First-principles data

rhombohedral TaSTe [R3m, #160], two-dimensional (2D) nanosheet, 2 monolayers | PBE+D3(BJ) | cleavage energy 0.65 J m-2
Sc2YInO6 [R3] | DFT-PBE (remark: doubtful: it includes the strain energy of another functional's geometry) | ScInO3–ScYO3 mixing energy (R32 endmembers as reference) -1.973 meV atom⁻¹
wulfenite (lead molybdenum oxide) | HSE06@PBE | computed Eg^dir 3.971 eV
Ge3Si3N8 [Imm2], Ga substituting for Ge (6-fold site), 1 in 6 | hybrid DFT (HSE06) | computed largest energy gap near the Fermi level 2.501 eV | computed occupied-unoccupied gap 0.000 eV | net spin magnetic moment per cell 1 Bohr magnetons | largest atomic spin magnetic moment 0.128 Bohr magnetons
trigonal InGa3As2Sb2 [P3m1, #156], +1.6% biaxial strain in the (0001) plane | DFT-PBE | unit cell dimension a 4.360 Å | lattice constant c 14.15 Å
rhombohedral MoSeTe [R3m, #160] | HSE06@PBE | computed energy band gap 0.94 eV
monoclinic TiMoN2O2 [C2/m, #12] | DFT (r2SCAN) | computed energy band gap 1.86 eV
CaHF [F-43m], (110) surface, 11.5 Å film | hybrid DFT (HSE06) | computed energy band gap 4.79 eV